DFT results

| crystal | symmetry | system | theory | remark | result |
|---|---|---|---|---|---|
| ordered MnAl0.5In0.5 | P4/mmm | - | PET-OMat-S (machine-learned potential) | without LO-TO splitting | highest zone-center phonon 268 cm-1 |
| MgLa2SiO6 | R-3 | - | DFT-HSE06 | - | volume 11.0 Å³/atom |
| Pt3Cu2IrMo2 | Pmm2 | - | PET-OMat-S (machine-learned potential) | - | bulk modulus 231 GPa |
| CsKVF2Br4 | I-4m2 | - | DFT-r2SCAN | - | magnetic moment 0.11 μB/atom |
| MoNb2O8 | Cmm2 | - | DFT-HSE06 | - | calculated band gap 2.64 eV |
| Ni3CoPtFe5 | P4mm | - | DFT-r2SCAN | - | calculated band gap 0.00 eV |
| CaPb3 | Pm-3m | -1% biaxial strain in the (001) plane | DFT (LDA) | - | energy relative to the unstrained cell 0.927 meV/atom; mean in-plane stress, positive in tension -0.557 GPa |
| In2AlSb3 | Imm2 | under uniaxial strain of -2% in the [100] direction | DFT-PBEsol | - | density of states within about 0.4 eV of the Fermi level 0.356 states/eV per atom; uniaxial stress, positive in tension -3.075 GPa |
| InCr | P4/nmm | - | DFT-HSE06 | not the ground state; doubtful | density of states within about 0.2 eV of the Fermi level 0.693 states/eV per atom; mean Fermi velocity 4.691 10⁵ m/s; elastic constant C11 206.8 GPa; elastic constant C12 68.90 GPa; elastic constant C13 43.10 GPa; elastic constant C33 89.88 GPa |
| hR3-CaSi2 | - | - | DFT (LDA) | - | elastic Debye temperature 534.0 K |
| ordered Sb2S1.5Te1.5 | Cm | - | B3LYP | - | calculated smallest direct gap 1.183 eV |
| MgAg2GeSe4 | Ama2 | - | BLYP | doubtful: it includes the strain energy of another functional's geometry | formation energy -0.50 eV/atom |